DFT results

According to LDA, trigonal Ba2SrSb2 (P-3m1) has a shear modulus (Hill average) of 13.07 GPa, a Young's modulus (Hill average) of 34.52 GPa, an elastic constant C11 of 51.47 GPa, an elastic constant C12 of 29.50 GPa, an elastic constant C13 of 18.94 GPa and an elastic constant C33 of 51.76 GPa.
At the PBEsol level, orthorhombic Ag4InSn2Sb (Pmm2) shows a density of states within about 0.2 eV of the Fermi level of 0.349 states/eV per atom.
According to r²SCAN, trigonal Li2SnSTe2 (P3m1) has a volume of 24.1 Å³/atom.
According to r²SCAN+rVV10, monoclinic Na3Mn2BiO6 (C2/m) (at p = 15 GPa) has a net moment of 0.00 μB/atom.
At the PET-MAD-S 1.6 (machine-learned potential) level, a 2D slab of B2NSb (under an in-plane biaxial strain of +0.75%) shows a lowest optical phonon at the zone centre (negative if imaginary) of 133.3 cm⁻¹.
According to PBEsol, tetragonal MnGaSn (I4/mmm) (antiferromagnetic order between adjacent (100) planes) has a volume of 17.5 Å³/atom.
According to r²SCAN-L, rhombohedral BaCu4As2 (R-3m) has a density of states within about 0.2 eV of the Fermi level of 0.239 states/eV per atom.
At the HISS level, trigonal Ru2Pt7 (P-31m) shows a density of states within about 0.2 eV of the Fermi level of 0.976 states/eV per atom.